Computed values

## triclinic Sc7PdB24O48 (space group P1)
r2SCAN meta-GGA results
remark: the magnetic order is undecided
net magnetic moment μ: 0.01 μB/atom

## InAsTe (space group Pnma)
HSE06 hybrid DFT results
computed bandgap: 0.72 eV

## ErNbN2 (space group Pnma)
r2SCAN meta-GGA results
ΔH_f: -1.66 eV atom⁻¹

## monoclinic MoHf5N6 (space group C2/m), dilute Hg impurity
r2SCAN meta-GGA results
ΔH_sol(Hg on Hf site): 3.51 eV
ΔH_sol(Hg on Hf site) at saturation: 3.51 eV
ΔV per Hg-for-Hf substitution: 5.6 Å3

## rhombohedral In2MgN2 (space group R-3m), neutral nitrogen monovacancy (VN)
r2SCAN meta-GGA results
total magnetic moment change ΔM upon vacancy formation: 0.00 μB

## rhombohedral Sb2Se2S (space group R-3m)
the study of doping limits (r2SCAN+rVV10, against HSE06's band edges) results
CBM energy minus n-type Fermi-level pinning energy: 0.02 eV
p-type dopability limit above the valence band edge: -0.42 eV
min(n-type doping limit below CBM, p-type doping limit above VBM): -0.42 eV

## PbMgO3 (space group R-3), (11-20) surface, against: InP
band alignment (HSE06, as a correction to r2SCAN) results
HSE06 CBO vs. InP: -1.80 eV
E_v(InP) − E_v at the HSE06 level: 2.84 eV
minimum band offset relative to InP (HSE06): -1.80 eV

## trigonal NiLi2O2 (space group P-3m1), neutral oxygen monovacancy (VO)
r2SCANh results
total magnetic moment change ΔM upon vacancy formation: 0.00 μB